First-principles data

compound	system	theory	remark	result
isolated slab with 6 metal-atom layers built from bulk ferroelectric Pca21 Hf₀.₅Zr₀.₅O₂ in the (010) orientation	polarization along the c axis, alternating Hf/Zr layers, coverage of 3 H₂O per 27 Å² on each surface	HSE06 on r2SCAN+rVV10 geometries	not checked against measurements; some molecules are loosely bound and turn easily; sensitive to the arrangement of H; the k-mesh can miss a band edge	average ionization potential of the two surfaces 7.16 eV; electron affinity averaged over both surfaces 1.40 eV; theoretical energy gap (counting any surface states) 5.76 eV
vacuum-separated HfO₂ (1̄01) slab containing 8 cation layers and constructed from the monoclinic structure (space group P21/c)	biaxial strain ε = +3%, bare surfaces	HSE06 on r2SCAN+rVV10 geometries	this method missed its lab check; the k-mesh can miss a band edge	depth of the bulk valence band maximum below the average of the two surface vacuum levels 7.22 eV
isolated slab with 8 metal-atom layers built from bulk ferroelectric Pca21 ZrO₂ in the (011) orientation	polar axis along c, each face with 1 × (2 N substituted for 3 O) per 38 Å² surface cell	HSE06 on r2SCAN+rVV10 geometries	not checked against measurements; it may have no barrier to the lower form; only metastable; the k-mesh can miss a band edge	IE (positive polar face) 4.99 eV; IP on the negative side of the polarization 6.04 eV; χ (P⁺ surface) 1.81 eV; electron affinity of the negative polar surface 2.86 eV; theoretical energy gap (counting any surface states) 3.19 eV